AlH(CH3)2* → Al(CH3)2* + H* over Al-terminated Al3Ta(110) in the presence of 8.6 CH3 per nm², cell cross-section 1.4 nm^2 by harmonic transition-state theory on RPBE//rev-vdW-DF2 (remark: the layer has a lower arrangement that the search missed; the layer rearranges into a higher form than its reference, and a lower one may exist) -> log10 of the reaction probability per collision from the gas (300 °C, if the layer doesn't block it) -28.9
TiF4* → TiF3* + F* on Si-terminated C54-TiSi2(111) with 17.6 H/nm² preadsorbed, cell cross-section 1.36 nm^2 by harmonic transition-state theory on optB88-vdW//rev-vdW-DF2 (remark: the same calculation in rev-vdW-DF2 missed its lab check on clean surfaces' barriers; the layer has a lower arrangement that the search missed; the surface itself rearranges; the layer rearranges into a higher form than its reference, and a lower one may exist; the search may have missed a lower arrangement of the layer; may include a further rebuilding of the surface; may be too fast, as any rise to the separated fragments isn't counted) -> log10 of the reaction probability per collision from the gas (300 °C, if the layer doesn't block it) -9.1